{"compound": "α-cristobalite SiO2(101) with 4.9 single silanols per nm²", "system": "band of the Hf-O stretch of OH bonded to Hf and Zn (one mode per cell) at the reacting site after the step Hf-O-H* + ZnEt2 → Hf-O-ZnEt* + C2H6 (earlier: HfCl4 binds at O-H and loses Cl as HCl, then H2O replaces the grafted group's Cl with OH, releasing HCl (three times)), 1.6 nm² cell", "method": "r2SCAN+rVV10", "remark": "not checked against measurements; the product may have lower forms", "infrared intensity (per cell, field normal to the surface) [km/mol]": 39}
{"compound": "Si(100)-(2×1), with one NH2 and one H on each dimer, and every NH2 on the same side of the row", "system": "band of the antisymmetric N-H stretch of NH2 bonded to Si (4 modes per cell), 1.2 nm² cell", "method": "DFT (PBEsol)", "remark": "not checked against measurements", "infrared intensity (per cell, field normal to the surface) [km/mol]": 3.1}
{"compound": "Ru(0001)-(2×2)-O (hcp hollow, 1/4 ML)", "system": "band of the antisymmetric deformation of CH3 bonded to N (mixed with the umbrella of CH3 bonded to N; the higher in wavenumber of 2 such; 15 modes per cell) at the reacting site after the step Ti(NMe2)4 → Ti(NMe2)3* + NMe2*, 1.0 nm² cell", "method": "rev-vdW-DF2", "remark": "not checked against measurements; the product may have lower forms", "infrared intensity (per cell, field normal to the surface) [km/mol]": 15}
{"compound": "β-Si3N4(0001) with 6.0 NH2 and 6.0 NH per nm²", "system": "band of the symmetric N-H stretch of weakly hydrogen-bonded NH2 bonded to Si (one mode per cell) at the reacting site after the step N-HfCl3* + N2H4 → N-HfCl2(NHNH2)* + HCl (earlier: HfCl4 binds at N-H and loses Cl as HCl), 1.5 nm² cell", "method": "rev-vdW-DF2", "remark": "not checked against measurements; the product may have lower forms", "infrared intensity (per cell, field normal to the surface) [km/mol]": 5.3}
{"compound": "a-InGaZnO4 with 6.9 surface OH sites per nm²", "system": "band of the symmetric Si-Cl stretch of Cl bonded to Si (mixed with the skeletal bend at Si bonded to Cl, two O and Si; one mode per cell) at the reacting site after the step O-H* + O-Si(SiCl3)Cl2* → (O)2Si(SiCl3)Cl* + HCl (earlier: Si2Cl6 binds at O-H and loses Cl as HCl; SiCl3 = trichlorosilyl), 1.2 nm² cell", "method": "r2SCAN+rVV10", "remark": "not checked against measurements; one small patch, and a learned potential made the glass; the product may have lower forms; less sure, as it couples to atoms that were held", "infrared intensity (per cell, field normal to the surface) [km/mol]": 21}
{"compound": "hydroxylated monoclinic HfO2(-111), with 2.3 terminal OH and 2.3 bridging OH per nm²", "system": "band of the bend of OH bonded to two Hf (the lower in wavenumber of 2 such; one mode per cell) at the reacting site before the step O-H* + AlEt3 → O-AlEt2* + C2H6, 1.3 nm² cell", "method": "r2SCAN+rVV10", "remark": "not checked against measurements", "infrared intensity (per cell, field normal to the surface) [km/mol]": 36}